First-principles data

formula  case  method  remark  result
clean TiN (100) facet  reaction C6H5S* + H2 → PhSH + H* at a full inhibitor layer of benzenethiol (bound by PhSH → C6H5S* + ½ H2; 2.8 per nm²), cell footprint 1.78 nm²  rev-vdW-DF2//r2SCAN+rVV10  r2SCAN+rVV10 missed its lab check on layers' densities and losses  activation barrier (from the adsorbed state) 0.93 eV; transition-state energy (relative to the separated reactants) 0.79 eV; reaction energy (from the separated reactants to the adsorbed products) 0.70 eV
hydroxylated monoclinic HfO2(-111), with 2.3 terminal OH and 2.3 bridging OH per nm²  reaction OH* + BuSH → SBu* + H2O (BuSH = butanethiol), 1.31 nm² cell  ωB97M-V//r2SCAN+rVV10  r2SCAN+rVV10 missed its lab check on barriers; a lower path may exist  activation barrier (from the adsorbed state) 0.48 eV; transition-state energy (relative to the separated reactants) -0.79 eV
clean tungsten (110) surface  reaction C6H6N* + H2O → aniline + OH* at a full inhibitor layer of aniline (bound by aniline → C6H6N* + ½ H2; 2.7 per nm²), cell footprint 1.48 nm²  optB88-vdW//r2SCAN+rVV10  r2SCAN+rVV10 missed its lab check on layers' densities and losses  activation barrier (from the adsorbed state) 0.47 eV; transition-state energy (relative to the separated reactants) 0.11 eV; reaction energy (from the separated reactants to the adsorbed products) -0.81 eV; reaction energy (from the separated reactants to the separated products) 1.27 eV; desorption energy of the gaseous product 2.08 eV
Si(110):H with one Si–H bond per top-layer atom  reaction Si-H* + Ru(tmm)(CO)3 → Si-Ru(CO)3(tmm·H)* (Ru(tmm)(CO)3 = tricarbonyl(trimethylenemethane)ruthenium), cell footprint 1.25 nm²  HSE06-D3(BJ)//r2SCAN+rVV10  r2SCAN+rVV10 missed its lab check on barriers; from a constrained structure, not a true saddle  activation barrier (from the adsorbed state) 1.66 eV; transition-state energy (relative to the separated reactants) 1.22 eV